## intermediate complex in the gas-phase protolytic reaction between IrF6 and HCl forming IrClF5 and HF, quartet, whose only reacting bonds are the old Ir-F and the new H-F
ωB97X-D3(BJ) results
H–F distance (bond formed in the reaction): 1.00 Å
H-F Mayer bond order (bond formed by the reaction): 0.72

## the aqueous cleavage of the Mo-O bond of MoO2(OH)-OMoO2OH (a cluster model of MoO3) by F⁻, 3 further explicit waters, etchant at 1 mol/L, a path on which the metal first binds the new group
ωB97M-V/SMD//B3LYP-D4 results
remark: this method missed its lab check; the vibrations don't confirm a saddle; the metal has fewer neighbors than in many solids, so may react far more easily than its film; the metal may hold too few waters; ωB97M-V's barriers on metals are below measured ones; forms with a further bridge, which can be much lower, were left out
gas-phase electronic energy term in the Gibbs free energy barrier ΔG‡ at 25 °C: 46.0 kJ/mol
implicit solvation term in ΔG‡ (25 °C): -16.1 kJ/mol
ZPE correction to the activation free energy at 25 °C: -4.7 kJ/mol
finite-temperature enthalpy correction to the Gibbs free energy barrier (without ZPVE) at 25 °C: -3.0 kJ/mol
−TΔ‡S (25 °C): 5.3 kJ/mol

## isolated neutral Cr–Ru atom pair, vs. Ecm, classical scattering on the repulsive part of V(r), lowest state found
scalar-relativistic ωB97M-V results
remark: not checked against measurements
diffusion cross section at 100 eV: 3.57 Å²
diffusion cross section at 300 eV: 2.34 Å²
diffusion cross section at 1000 eV: 1.35 Å²
diffusion cross section at 3000 eV: 0.708 Å²

## N DB with two Si back bonds near the Si4O5N2/(001) Si interface, 4.6 Å into the amorphous Si4O5N2 from interface 2, total charge 0, reaction: N-H + H′2 → N-H′ + HH′
HISS results
remark: one path at one site in one model; not checked against measurements
energy of the transition state relative to the final state: 3.38 eV

## ilmenite-type CaTiO3, stress-free
DFT-LDA results
remark: not checked against measurements; the ilmenite-type cell's phonons weren't tested
total energy with respect to the perovskite phase: 296.5 meV per formula unit

## SiH2Cl_ads on ruthenium (0001)
RPBE//rev-vdW-DF2 results
remark: the same calculation in rev-vdW-DF2 missed its lab check; some starts fell apart, so it may be short-lived
reaction energy to form it from the gases SiH4, HCl and H2: -2.55 eV

## gas-phase dissociative electron attachment e⁻ + Mo(tBu)F5 → Mo(tBu)F4 + F⁻
ωB97M-V//ωB97X-D3(BJ) results
remark: not checked against measurements
thermodynamic energy threshold E_thr at 0 K: -0.12 eV

## clean Cu(111) surface, reaction Hf(OtBu)4 → Hf(OtBu)3* + OtBu* (Hf(OtBu)4 = tetrakis(tert-butoxo)hafnium) at a full inhibitor layer of butanethiol (bound by BuSH → C4H9S* + ½ H2; 6.1 per nm²), less one molecule per cell,, in-plane cell area 1.48 nm²
r2SCAN+rVV10 results
remark: not checked against measurements; a surface atom is drawn up, over an unknown barrier; from a constrained structure, not a true saddle
energy of the transition state with respect to the separated reactants: 3.97 eV
energy barrier with respect to the adsorbed state: 4.85 eV
transition-state energy difference between the inhibited and uninhibited surfaces (inhibited − uninhibited, each at its best site): 5.00 eV